Calculated properties

Task: estimate the DFT-PBEsol result for the band of the rock of CH3 bonded to Si (the highest in wavenumber of 3 such; 3 modes per cell) at the reacting site after the step N-H* + SiMe3(NMe2) → N-SiMe3* + HNMe2 on GaN(10-10), with one NH2 on each top Ga and one H on each top N (1.0 nm² cell) (remark: not checked against measurements; another conformer than in r2SCAN+rVV10; the product may have lower forms).
Answer: infrared intensity I_⊥ (per cell, field perpendicular to the surface plane) 14 km/mol